Calculated properties

We ran ωB97M-V/SMD//B3LYP-D4 on the aqueous cleavage of the Si-N bond of Si(NH2)3-NHSiH3 (a cluster model of silicon nitride) by water (helped by acetic acid) (explicit solvation by 3 further H2O, 1 mol dm⁻³ etchant, by an associative mechanism) (remark: this method missed its lab check; the change with temperature is unreliable; ωB97M-V's Si-N barriers are far below those from measured etch rates) and found that its effective activation Gibbs energy at 80 °C (maximum rise above the lowest preceding minimum, reactants included) is 36.0 kJ mol⁻¹ and its log10 of the Eyring rate constant per bond (s⁻¹) at 80 °C and 1 M etchant is 7.5.

When the gas-phase fragmentation of BF(OH2)⁺ to F⁺ and neutral B(OH2) is calculated with ωB97M-V//ωB97X-D3(BJ) (remark: not checked against measurements), the dissociation energy D_0 is 17.05 eV.

When an In atom (neighbours O at 2.09, 2.09, 2.18, 2.20 and 2.22 Å; nearest metal Zn at 2.96 Å; 4.6 Å from the defect) at interstitial H (charge 0; as H on metal; nearest metals Zn at 1.6 Å, Zn at 1.7 Å, Zn at 2.8 Å, In at 2.9 Å and Zn at 3.4 Å) in amorphous indium zinc oxide with an atomic In:Zn ratio of 1:3 is calculated with LAK on r2SCAN geometries (remark: a learned potential made the glass; the structure isn't a minimum in HSE06; the isotropic part lacks core polarization; this form is never the stable one in HSE06), the A_iso(¹¹⁵In) is -42.8 MHz, the ¹¹⁵In hyperfine interaction along the principal axis of weakest coupling is -42.1 MHz, the intermediate-magnitude principal value of the ¹¹⁵In hyperfine tensor is -42.5 MHz and the strongest principal hyperfine coupling to the indium-115 nucleus is -43.8 MHz.

We ran transition-state theory on rev-vdW-DF2//r2SCAN+rVV10 on the reaction Ru(cymene)(chd) → Ru(cymene)* + chd (Ru(cymene)(chd) = (1,3-cyclohexadiene)(p-cymene)ruthenium) on AlN(0001) with 0.75 ML NH2 + 0.25 ML NH3 on the surface Al atoms (lateral cell area 1.00 nm², under 10 Pa of gas) (remark: this method missed its lab check on sticking probabilities; a lower path may exist; an upper limit; crowded by its periodic images; from a constrained structure, not a true saddle; the polar slab has an unscreened field; with estimated vibrations) and found that its base-10 logarithm of the per-site net rate in s⁻¹ at 150 °C, assuming no competing reactions is -26.3, its base-10 logarithm of the per-site net rate in s⁻¹ at 250 °C, assuming no competing reactions is -21.6, its base-10 logarithm of the per-site net rate in s⁻¹ at 350 °C, assuming no competing reactions is -18.5 and its base-10 logarithm of the per-site net rate in s⁻¹ at 450 °C, assuming no competing reactions is -16.2.